DFT results

With r2SCAN, we obtain for a (010) slab of CoMo2W2 [No. 8] (d_slab = 7.8 Å) a γ_surf of 3.4 J m-2.

With r2SCAN, we obtain for a (10-11) slab of Mo3N2 [No. 167] (d_slab = 8.3 Å) a γ_surf of 2.2 J m-2.

With EAM (force field), we obtain for a (111) slab of ordered W0.5Mo0.5 [No. 227] (d_slab = 3.6 Å) a γ_surf of 3.2 J m-2.

Calculations on a (0001) slab of MoRu2 [No. 194] (d_slab = 13.0 Å) with HSE06 (remark: doubtful: it includes the strain energy of another functional's geometry) yield a γ_surf of 2.1 J m-2.

Calculations on a (010) slab of CoTa5 [No. 65] (d_slab = 13.3 Å) with r2SCAN yield a γ_surf of 2.7 J m-2.

Calculations on a (100) slab of barium zinc oxysulfide [No. 29] (d_slab = 9.4 Å) with HSE06 yield a γ_surf of 0.4 J m-2.

With PBEsol, we obtain for a (100) slab of Se6TlU2 [No. 71] (d_slab = 3.9 Å) a γ_surf of 0.6 J m-2.

In the lab, GaP (F-43m) shows a surface energy of 1.5 J/m² (single crystal, (110) face, indentation bend fracture). Calculations on a (001) slab of gallium monophosphide [No. 136] (d_slab = 7.7 Å) with PBEsol yield a γ_surf of 0.8 J m-2.

With PBEsol, we obtain for a (100) slab of GeNiZr4 [No. 97] (d_slab = 13.0 Å) a γ_surf of 2.2 J m-2.

With HISS, we obtain for a (110) slab of AuCuHfTi [No. 99] (d_slab = 11.6 Å) (remark: doubtful: it includes the strain energy of another functional's geometry) a γ_surf of 1.9 J m-2.

With r2SCAN+D3(BJ)-ATM, we obtain for a (010) slab of ordered Sc0.4In0.2Al0.4N [No. 44] (d_slab = 6.6 Å) (remark: doubtful: it includes the strain energy of another functional's geometry) a γ_surf of 1.3 J m-2.

With r2SCAN, we obtain for the (101) surface of Y5Sn3 [I4/mcm] (13.5 Å film) a γ_surf of 1.0 J m-2.

Calculations on a (010) slab of F7SrTa [No. 11] (d_slab = 10.8 Å) with r2SCAN+rVV10+SOC yield a γ_surf of 0.4 J m-2.

With SevenNet-l3i5 (machine-learned potential), we obtain for a (110) slab of AlPd2SbZr2 [No. 122] (d_slab = 6.6 Å) a γ_surf of 1.3 J m-2.

Calculations on a (110) slab of RhTi2W [No. 123] (d_slab = 6.6 Å) with PET-OMat-S (machine-learned potential) yield a γ_surf of 2.3 J m-2.

Calculations on the (100) surface of BaCoSi2 [Pmmn] (7.7 Å film) with LDA (remark: doubtful: it includes the strain energy of another functional's geometry) yield a γ_surf of 1.4 J m-2.

With PBEsol, we obtain for the (11-20) surface of CoAuAgSn2 [P3m1] (4.3 Å film) (remark: doubtful: the cells may differ in a second way, such as a distortion that only some of them made, so their differences needn't come from the stated change) a γ_surf of 0.7 J m-2.

Calculations on the (110) surface of PtAu4Ag [Cmc21] (8.4 Å film) with PBEsol yield a γ_surf of 1.3 J m-2.

With r2SCAN+D3(BJ), we obtain for a (10-11) slab of dititanium nitride [No. 162] (d_slab = 12.9 Å) a γ_surf of 2.9 J m-2.

With BLYP, we obtain for a (010) slab of copper indium disulfide [No. 62] (d_slab = 9.5 Å) (remark: doubtful: it includes the strain energy of another functional's geometry) a γ_surf of 0.2 J m-2.

Calculations on a (100) slab of Au5Ta [No. 12] (d_slab = 11.9 Å) with EAM (force field) yield a γ_surf of 0.7 J m-2.

Calculations on a (110) slab of CuLa2NiPd [No. 11] (d_slab = 14.1 Å) with r2SCAN yield a γ_surf of 1.2 J m-2.

With optB88-vdW, we obtain for a (11-20) slab of ordered AlP0.25As0.25Sb0.5 [No. 156] (d_slab = 10.3 Å) (remark: doubtful: it includes the strain energy of another functional's geometry) a γ_surf of 0.6 J m-2.

With r2SCAN, we obtain for a (100) slab of MoW5 [No. 12] (d_slab = 18.9 Å) a γ_surf of 4.3 J m-2.